Computed values

Task: estimate the r2SCAN+rVV10 result for C₁₁H₁₁ClNO₅Re (space group Pc, no. 7).
Answer: electrons per atom (filled shells, N 2p) 3.6, band centre from the valence band top (filled shells, N 2p) -5.42 eV, electrons per atom (filled shells, H 1s) 0.7, band centre from the valence band top (filled shells, H 1s) -5.78 eV, electrons per atom (filled shells, Re 5d) 5.7 and band centre from the valence band top (filled shells, Re 5d) -2.22 eV

Q: What does HSE06 hybrid DFT give for Y₅S₄ (space group R3̄m, no. 166)?
A: The sizes of the largest moments within atomic spheres (Y) is 0.12 μB.